DFT results

Ag$_2$AlSc$_2$ [Cmmm, No. 65], (1 1 0) slab, 12.6 Å thick film by vdW-DF3-opt1 → D(E) averaged from about 0.2 eV below to about 0.2 eV above E$_F$ 0.950 states/eV per atom
beta-B$_2$Mo, Sc dopant on a Mo site, 1 in every 8 substituted by GGA-PBEsol → D(E) averaged from about 0.4 eV below to about 0.4 eV above E$_F$ 0.249 states/eV per atom
Pb$_8$SSe$_3$Te$_4$ [R$\bar{3}$m, No. 166], neutral Pb vacancy (next to 3 Se and 3 Te), relative to the pure elements, supercell of 32 atoms by r²SCAN → defect formation enthalpy ΔH$_f$ 2.36 eV
S$_5$Se$_3$TaW$_3$ [P1, No. 1], neutral S vacancy (site 2 of 5), relative to the pure elements, supercell of 24 atoms by HSE06+D3(BJ) (remark: doubtful: it includes the strain energy of another functional's geometry) → defect formation enthalpy ΔH$_f$ 3.66 eV
Ag$_3$Au [C2/m, No. 12], (0 1 0) slab, 8.6 Å thick film by GGA-PBEsol → workfunction 4.48 eV
GaAl3B2As6 [P3m1], Te substituting for As (site 6 of 6), 1 in 18 by r²SCAN (remark: doubtful) → ΔE$_{sub}$ 1.78 eV
Ge$_2$Nb$_3$SiTi$_3$ [P$\bar{6}$2m, No. 189] by GGA-PBEsol (remark: without LO-TO splitting) → ω$_{max}$(Γ) 487 cm-1
monoclinic LaO$_4$Ta, Ce dopant on a La site, 1 in every 4 substituted by PBE0-1/3 → calculated E$_{gap}$ (HOMO-LUMO) 4.226 eV, net spin magnetisation per cell 1 μB, highest spin magnetic moment among all atomic sites 0.932 μB
GaIn$_7$S$_8$ [Pm, No. 6] by MACE-MPA-0 (machine-learned potential) → formation enthalpy -0.50 eV per atom
GeWZr [Pnma, No. 62], (1 0 0) slab, 14.0 Å thick film by r²SCAN → workfunction 3.11 eV
MgPbBr4 [P2/m], sheet, 1 layer by rVV10 → electron band mass 0.37 m0
P$_2$Si, Ge dopant on a P site (site 2 of 4) in a sheet, 1 in every 32 substituted by HISS → electron affinity 4.96 eV
GaMgPd$_4$Y$_6$ [I4/mmm, No. 139] by HSE06 → volume per atom 22.8 Å^3/atom
Sr2RuZnO6 [I4/m] by GAM → D(E) averaged from about 0.4 eV below to about 0.4 eV above E$_F$ 0.342 states/eV per atom, near-E$_F$ spin polarization 88.04 %, highest spin magnetic moment among all atomic sites 1.381 μB
IrRh$_3$ [I4/mmm, No. 139] by MS-B86bl → D(E) averaged from about 0.2 eV below to about 0.2 eV above E$_F$ 1.093 states/eV per atom, mean carrier speed at the Fermi energy 5.006 10⁵ m/s
AlFe$_6$Ge [P$\bar{6}$m2, No. 187], Co dopant on a Fe site (site 1 of 2), 1 in every 18 substituted by PBEsol+DMFT → long-time d-shell moment in the paramagnet (maximum over sites) 1.661 μB, max. d-shell μ$_{inst}$ 2.269 μB
α-Ge$_3$N$_4$, Nb dopant on a Ge site (site 2 of 2), 1 in every 12 substituted by r²SCAN → calculated max. energy gap near E$_F$ 2.232 eV, calculated E$_{gap}$ (HOMO-LUMO) 0.032 eV
Zr3IrRhAuZn3 [P3], In substituting for Ir, 1 in 6 by r²SCAN → D(E) averaged from about 0.4 eV below to about 0.4 eV above E$_F$ 0.563 states/eV per atom
BaCaGe [Pnma, No. 62], Bi dopant on a Ca site, 1 in every 8 substituted by r²SCAN → ΔE$_{sub}$ 0.71 eV
AuNi [P4/nmm, No. 129], (1 0 0) slab, 11.3 Å thick film by EAM (force field) → surface energy per unit area 1.38 J m-2
AgCu$_4$ [P4/nmm, No. 129], Co dopant on a Cu site (site 3 of 4), doped with 6.25% cobalt by GGA-PBEsol → D(E) averaged from about 0.4 eV below to about 0.4 eV above E$_F$ 0.438 states/eV per atom, near-E$_F$ spin polarization -29.61 %, net spin magnetisation per cell 1.356 μB, highest spin magnetic moment among all atomic sites 1.405 μB
BiGdS$_3$ [Cm, No. 8] by HSE06 → highest spin magnetic moment among all atomic sites 6.860 μB
CuTi$_2$W [P4/mmm, No. 123], (1 1 0) slab, 8.9 Å thick film by LDA (VWN) → D(E) averaged from about 0.2 eV below to about 0.2 eV above E$_F$ 1.088 states/eV per atom
Zr2Pd2AlSb [I-42d] by SevenNet-l3i5 (machine-learned potential) → softest optical mode frequency at q = 0 (negative if unstable) 79.86 cm-1
OTl$_2$ [R$\bar{3}$m, No. 166], neutral Cu in an interstitial position, oxygen-rich, 24 atoms/cell by SevenNet-0 (machine-learned potential) (remark: doubtful: it includes the strain energy of another functional's geometry) → defect formation enthalpy ΔH$_f$ 0.91 eV
Rh$_4$Si$_3$Sr [P4/mmm, No. 123], neutral Sr vacancy, 32-atom supercell by r2SCAN+rVV10+SOC → D(E) averaged from about 0.4 eV below to about 0.4 eV above E$_F$ 0.350 states/eV per atom
SrNiSO2 [Cmcm] by r²SCAN (remark: doubtful: the cell and its end members may not have kept one structure) → E$_{mix}$ (ref. SrNiO$_3$ and SrNiS$_3$, both P63/mmc) 108.9 meV/atom
Cs2NaBiCl6 [Fm-3m], neutral Cs vacancy, 30-atom cell, from the pure elements by r²SCAN → defect formation enthalpy ΔH$_f$ 5.65 eV
Ni$_3$Si$_2$Sr [P6$_3$/mmc, No. 194], neutral Ni-on-Si antisite, 36-atom supercell by GGA-PBEsol → D(E) averaged from about 0.4 eV below to about 0.4 eV above E$_F$ 0.544 states/eV per atom
S$_5$Se$_2$Zn$_7$ [Imm2, No. 44], neutral Se vacancy, 28-atom supercell by HSE06 → average outward relaxation of the first-neighbor shell around the defect -0.260 angstrom, largest atomic shift in the host crystal 0.678 angstrom
AuHfIn [I4/mmm, No. 139], (1 1 0) slab, 4.8 Å thick film by SOGGA → D(E) averaged from about 0.2 eV below to about 0.2 eV above E$_F$ 0.880 states/eV per atom
MgCd2Se2Te [P3m1], (11-20) surface, 8.7 Å film by HSEsol → electron affinity 3.79 eV